* C2 Ta1 W1 [No. 25]: PBE a-axis length 2.867 Å, unit cell dimension b 2.985 Å, cell parameter along the c axis 5.173 Å, crystallographic density D_x 14.59 g/cm3, mean nearest-neighbor separation 2.222 Å, mean bond length at the C site for 6-fold coordination 2.242 Å